DFT results

Within r2SCAN ΔSCF on r2SCAN+rVV10 geometries, a Si atom (in C5H14OSbSiTe; bonded to 3 C and Te) of the adsorbed product of the step O-Sb(OEt)2* + Te(SiMe3)2 → O-Sb(OEt)(Te(SiMe3))* + SiMe3(OEt) (earlier: Sb(OEt)3 binds at O-H and loses OEt as EtOH) on α-cristobalite SiO2(101) with 4.9 single silanols per nm² (coverage 0.61 per nm²) (remark: its lab check passed, but had no case like this; the product may have lower forms) is found to have an initial-state part of the Si 2p3/2 shift (relative to the substrate's own line) of -1.74 eV.